Simulation summary

crystal; case; theory; remark; result
Mo(110), with half a layer of O in threefold hollows (2×1); "C atom (in C9H17HfN2; bonded to 3 H and N; one of 4 alike) of reacted HfCp(NMe2)3 (split into C9H17HfN2 (on Mo and O) and C2H6N (on Mo)), coverage 0.89 per nm²"; RPBE ΔSCF on r²SCAN+rVV10 geometries; "its lab check passed, but had no case like this; other products may be lower"; carbon 1s electron binding energy below the Fermi level after calibration against a single experimental peak 285.11 eV
F-terminated amorphous SiO2 (4.1 F nm⁻²); "C atom (in C3H6O; bonded to O and 2 C, and to O of the surface) of reacted acetone (inserted into a surface Si-O bond), coverage = 0.69/nm2"; PBEsol ΔSCF on r²SCAN+rVV10 geometries; "its lab check passed, but had no case like this; one small patch, and a learned potential made the glass; the surface is metastable, as it has a lower form; other products may be lower"; C 1s core-electron binding energy (CEBE) from the adsorbate-free substrate's vacuum level on a scale anchored to one measured line 294.41 eV